Computed values

crystal, symmetry, case, method, remark, result, lab value
Lu2ScAlO6, "I4/m, tetragonal", -, SevenNet-0 (machine-learned potential), -, volume 11.1 Å³/atom, -
In2SeS, -, "atomically thin sheet, +2.4% in-plane biaxial strain", r²SCAN, -, "energy relative to the unstrained cell 9.043 meV/atom; mean in-plane stress, positive in tension 1.729 N/m", -
platinum ditelluride, "Fd-3m, cubic", -, LDA, -, density 9.023 g/cm³; mean distance to the nearest neighbour 2.657 Å; lattice constant a 10.99 Å; mean distance from the Pt site to its 6 nearest neighbours 2.657 Å, "PtTe2 (CdI2 type, P-3m1): density 9.8 g/cm³ (single crystal, slightly Pt-deficient, trace S, hydrostatic weighing)"
BaAg2O2, I41/amd, on the lattice of SrAg2O2, r²SCAN, without LO-TO splitting, highest zone-center phonon 586 cm-1, -
InAl2GaPAs3, "Pm, monoclinic", -, GW (G0W0@PBE), -, calculated band gap 1.70 eV, -
Al3P2As, "P3m1, trigonal", "ε_[0001] = -1%, uniaxial", GLLB-SC, -, calculated band gap 2.44 eV, -
HfWO4, "Pc, monoclinic", -, PET-OMat-S (machine-learned potential), without LO-TO splitting, highest zone-center phonon 738 cm-1, -
arsenic trisulfide, -, "atomically thin sheet, uniaxially strained in-plane by -2%, normal to a shortest lattice vector", GGA-PBEsol, -, transverse strain in the plane 2.219 %, -
rhombohedral Sb, R-3m, +1% uniaxial strain along [11-20], GGA-PBE, -, lowest optical phonon at the zone centre (negative if imaginary) 97.65 cm⁻¹, -
beta-GaAlO3, "C2/m, monoclinic", (010)-plane biaxial strain: +2.4%, PET-MAD-S 1.6 (machine-learned potential), -, volume 10.2 Å³/atom, -
In3GaTe2Se2, "P3m1, trigonal", "ε_[1-100] = -3%, uniaxial", HSE03, -, calculated band gap 0.86 eV, -
ZrPt, "Pm-3m, cubic", -, WC, -, calculated band gap 0.00 eV, "ZrPt (Cmcm): band gap 0 eV (a metal, no gap)"